Calculated properties

LiCaZn4Ga2Al2 in C222 / MACE-MPA-0 (machine-learned potential) (remark: doubtful: the cell and its end members may not have kept one structure) / energy of mixing ΔE_mix (reference states: CaZn₂GaAl and LiZn₂GaAl, both in space group I4̄m2) 8.378 meV atom⁻¹